DFT results

compound; space group; case; theory; remark; result
gas-phase reaction Ru(acac)3 + H2 → RuH(acac)2 + Hacac; -; acac: acetylacetonato; r2SCAN-D4//PBE0-D3(BJ); not checked against measurements; ΔH_rxn at 298 K 109.4 kJ mol⁻¹
Al6Re; Cmcm; antisite Re on the Al sublattice (Re_Al), 8g Wyckoff site of Al; RPBE + dilute-defect thermodynamics; not checked against measurements; low-temperature effective formation energy at exact stoichiometry 2.84 eV
gaseous SiCl2(SH)⁺; -; cation of: dichloro(sulfanyl)silicon; ωB97M-V//ωB97X-D3(BJ); -; ground-state spin multiplicity (2S + 1) 1
reaction Mo(Cp)* → Mo(cyclo[CCHCHCHCH])* + H* on Si-terminated hexagonal MoSi2(10-11); -; -; rev-vdW-DF2; this method puts whole depositions too far uphill; energy change of the surface reaction, each species adsorbed on its own 0.00 eV
gas-phase reaction Al(C2H5)2(dmap) → Al(CH3N(CH2)CH2CH(CH3)O)(C2H5) + C2H6; -; dmap: 1-dimethylamino-2-propoxide; PBE0-D3(BJ); -; "absolute value of the TS imaginary frequency 1387 1/cm; r(C···H) of the scissile bond in the transition structure 1.571 angstrom; r(Al···C) of the scissile bond in the transition structure 2.196 angstrom; carbon-hydrogen distance in the activated complex (bond being formed) 1.396 angstrom"
thermal ALD of Mo3Si on Si-terminated Mo3Si(110) from MoO2Cl2, then SiH4, then H2; -; doses: 10 Pa for 2 s then 100 Pa for 10 s then 100 Pa for 10 s, with 5 s purges; a mean-field microkinetic model on r2SCAN+rVV10//rev-vdW-DF2 (worse than guessing on published processes); "this model missed its lab check; some by-products' volatility is assumed; saturation is unsure, as dense layers rebuild the surface; no growth of Mo3Si, with solid SiO2 favoured; that may be false, as this functional puts deposition too far uphill"; "net growth per cycle (GPC) of Mo at 100 °C 0.0090 atoms/nm²; net growth per cycle (GPC) of Si at 100 °C 0.018 atoms/nm²"
bare W(110); -; "reaction Ru(EtCp)2 → C14H17Ru* + H* (by C-H scission; Ru(EtCp)2 = bis(ethylcyclopentadienyl)ruthenium) at a full inhibitor layer of ethanol (bound by EtOH → C2H5O* + ½ H2; 6.7 per nm²), 1.48 nm² cell, gas at 10 Pa"; transition-state theory on optB88-vdW//r2SCAN+rVV10; "not checked against measurements; an unconfirmed saddle; with estimated vibrations"; "activation energy of the reaction from the adsorbed state, from the local Arrhenius slope at 250 °C 2.00 eV; base-10 logarithm of the unimolecular rate constant from the adsorbed state in s⁻¹ at 250 °C -6.6; base-10 logarithm of the reverse rate coefficient in s⁻¹ at 250 °C 9.8; log10 of the reaction probability per surface collision at 250 °C -18.0"
Be and Si co-doped wurtzite GaN (16.7% and 16.7% of cation sites, respectively); -; zero stress, one Ga32Be8Si8N48 special quasirandom structure (SQS); PBEsol; not checked against measurements; open-circuit longitudinal sound velocity along the c axis 8.64 km s⁻¹
N2OSi2; Cmc21; vacancy–Al complex (Va_N–Al_Si), charge +1, spin 1/2, about C1 symmetry, nucleus: Si with 1 O at 1.59 Å and 2 N at 1.69 Å, 3.12 Å from the atom with the most spin; HSE06; "this charge is never the stable one; not fully relaxed; the isotropic part lacks core polarization"; "²⁹Si isotropic hyperfine coupling constant -141 MHz; ²⁹Si anisotropic HFCC A_aniso (A∥ = A_iso + 2A_aniso) -19.6 MHz"
dissociation of adsorbed AlHCl2 into adsorbed AlHCl and Cl on Ir(111); -; -; rev-vdW-DF2; "this method puts whole depositions too far uphill; a bond is so stretched that an adsorbate may be little more than its pieces"; energy change of the surface reaction, each species adsorbed on its own 0.05 eV
InGaZnO4 (amorphous, low density, 5.53 g/cm³); -; "Ga atom (neighbours O at 1.83, 1.87, 1.88 and 2.34 Å; H at 1.69 Å; nearest metal Ga at 2.93 Å; 1.69 Å from the defect) at an O vacancy holding one H (charge +1; as H on metal; the missing O was bonded to 1 In, 1 Ga and 2 Zn; nearest metals Ga at 1.9 Å, Zn at 2.0 Å, In at 2.3 Å, Zn at 2.6 Å and Ga at 3.5 Å)"; HSE06 on r2SCAN geometries; "such values missed their lab check; a learned potential made the glass"; "⁷¹Ga quadrupole coupling constant (C_Q) 21.1 MHz; quadrupolar asymmetry parameter η_Q 0.50"
c-Si (Fd-3m) at a substitutional In doping level of 2.3×10²⁰ cm⁻³ (atomic fraction 0.463%); -; regularly spaced neutral dopants, constrained to the pristine r2SCAN cell, no SO coupling; LAK on r2SCAN geometries; not checked against measurements; "Fermi level depth below the valence band maximum (undoped host, rigid-band approximation, same hole concentration) 0.117 eV; N(E_F) of the undoped host with rigid bands at the same hole concentration 3e+21 per eV per cm³"
Ru(dmbd)(CO)3 adsorbed on Ru(0001); -; dmbd: 2,3-dimethylbutadiene; rev-vdW-DF2; "a ligand is bound by another atom than usual; some starts fell apart, so it may be short-lived"; maximum C-O bond length within the adsorbate 1.25 angstrom
gallium-doped ZrO2 in the polar Pca2_1 phase, Ga on 12.5% of cation sites with compensating V_O on 3.12% of O sites; -; film orientation (111), biaxial strain +2%, alloy model: one Zr28Ga4O62 SQS, domain state: single, tensor axes: 1 = long axis, 3 = P direction from the fluorite reference; PBEsol; "not checked against measurements; the polar phase is strongly distorted"; "elastic constant C44 55 GPa; elastic constant C55 35 GPa; elastic constant C66 51 GPa"
wurtzite Al0.75Sc0.25N doped with 16.7% Ga on the cation sites; -; (0001) film, biaxial strain ε = +1%, one Al28Sc12Ga8N48 quasirandom cell, no domain walls; LDA; not checked against measurements; "e33 2.54 C/m2; e31 -0.70 C/m2; e15 -0.24 C/m2; e31,f piezoelectric coefficient of a substrate-clamped film -2.19 C/m2"
hexagonal BN; -; B-site Au (Au_B); HSE06; -; "nearest-neighbour Au–N distance, charge state -2 2.13 angstrom; magnitude of the Au displacement from its lattice site for defect charge -2 1.28 angstrom"